First-principles data

We ran DD-RSH-CAM on a Cl interstitial defect in 1T-HfS2 in P-3m1 (remark: a lower state may be missing; the guest may have taken a host atom's site; this method missed its lab check) and found that its most positive stable charge state is 1 e. We ran dielectric-dependent range-separated hybrid r2SCAN on an adatom of Ti on the S face on free-standing monolayer MoSSe (Janus 2H) and found that its maximum stable charge state is 2 e and its lowest accessible stable charge state q is 0.00 e. When Ge on the Al site in zinc blende AlAs in F-43m is calculated with DD-RSH-CAM (remark: a lower state may be missing; a further charge may be stable; this method missed its lab check), the most positive stable charge state is 1 e. When a Mg interstitial defect in ordered inverse spinel SnZn2O4 in P4_122 is calculated with HSE (remark: a further charge may be stable; a lower state may be missing; the guest may have taken a host atom's site; this method missed its lab check), the most positive stable charge state is 2 e. When a W interstitial defect in monoclinic As2Se3 in P2_1/c is calculated with HSE (remark: a lower state may be missing; a further charge may be stable; this method missed its lab check), the most positive stable charge state is 3 e and the lower end of the stable charge-state range is -2 e. We ran DD-RSH-CAM on a P interstitial defect in 2H-MoSe2 (remark: a lower state may be missing; a further charge may be stable; this method missed its lab check) and found that its most positive stable charge state is 0.00 e and its lower end of the stable charge-state range is -1 e. When C on the O site in A-type La2O3 (Wyckoff 1a site, coordinated by 6 La and 6 O, mean neighbour distance 2.94 Å) is calculated with DD-RSH-CAM (remark: a further charge may be stable), the most positive stable charge state is 6 e and the lower end of the stable charge-state range is -2 e. We ran HSE on Ti on the Zn site in GaInZnO4 in R3m (remark: a further charge may be stable; this method missed its lab check) and found that its most positive stable charge state is 2 e and its lower end of the stable charge-state range is 0.00 e. We ran r2SCAN with HSE06 band edges on a Na interstitial defect in diamond cubic Si (remark: a lower state may be missing) and found that its most positive stable charge state is 1 e and its lower end of the stable charge-state range is 0.00 e. We ran DD-RSH-CAM on Mo on Al's site in alpha-AlF3 in R-3c (remark: the carriers may be the host's own; a charge may not be stable) and found that its most positive stable charge state is 3 e. We ran r2SCAN with HSE06 band edges on Mn on C's site in 4H-SiC in P63mc (on the 2a site with 4 Si neighbours at a mean 1.89 Å) (remark: this method missed its lab check) and found that its most positive stable charge state is 2 e and its lower end of the stable charge-state range is -1 e. When a Mg interstitial defect in ferroelectric orthorhombic HfO2 is calculated with r2SCAN with HSE06 band edges (remark: the carriers may be the host's own; a lower state may be missing; a further charge may be stable), the most positive stable charge state is 2 e and the lower end of the stable charge-state range is 0.00 e. We ran DD-RSH-CAM on Gd on the Mg site in MgO in Fm-3m (remark: a further charge may be stable; this method missed its lab check) and found that its most positive stable charge state is 1 e and its lower end of the stable charge-state range is 0.00 e. When Sr on the Ga site in beta-Ga2O3 in C2/m (4i lattice site, nearest-neighbour shell of 6 O atoms, mean separation 2.00 Å) is calculated with DD-RSH-CAM (remark: a lower state may be missing; the carriers may be the host's own; a charge may not be stable; a further charge may be stable; this method missed its lab check), the most positive stable charge state is 1 e. When Fe on the Si site in zinc blende GeSi in F-43m is calculated with DD-RSH-CAM (remark: a further charge may be stable; this method missed its lab check), the most positive stable charge state is 0.00 e. When a Mn interstitial defect in w-AlN is calculated with HSE (remark: a lower state may be missing; this method missed its lab check), the most positive stable charge state is 3 e and the lower end of the stable charge-state range is -1 e.